Calculated properties

crystal, system, theory, remark, result
(10-10) LaCl3, "ligand transfer Cl* + Hhfac → hfac* + HCl, which hands hfac to a top La atom (originally bonded to 8 Cl), 1.96 nm² surface cell", transition-state theory on ωB97M-V//r²SCAN+rVV10, r2SCAN+rVV10 missed its lab check on barriers; the products lie above the transition state, "log10 of the rate of crossing the barrier in s⁻¹ (from the gas at 1 Torr, per free site, 150 °C) 4.5; log10 of the rate of crossing the barrier in s⁻¹ (from the gas at 1 Torr, per free site, 250 °C) 3.6; log10 of the rate of crossing the barrier in s⁻¹ (from the gas at 1 Torr, per free site, 350 °C) 3.1; log10 of the rate constant of crossing the barrier in s⁻¹ (from the adsorbed state, 150 °C) 5.6; log10 of the rate constant of crossing the barrier in s⁻¹ (from the adsorbed state, 250 °C) 7.0; log10 of the rate constant of crossing the barrier in s⁻¹ (from the adsorbed state, 350 °C) 8.0"
the reaction BHCl2* → BCl2* + H* on Rh(100), -, harmonic transition-state theory on RPBE//rev-vdW-DF2, the saddle is mainly another motion than the bond's breaking; further bonds break past the saddle, "log10 of the forward rate constant in s⁻¹ (200 °C) 12.7; log10 of the forward rate constant in s⁻¹ (300 °C) 12.7; log10 of the forward rate constant in s⁻¹ (400 °C) 12.7; log10 of the backward rate constant in s⁻¹ (300 °C, per site at unit coverages) 10.1; log10 of the reaction probability per collision from the gas (300 °C) 0.0"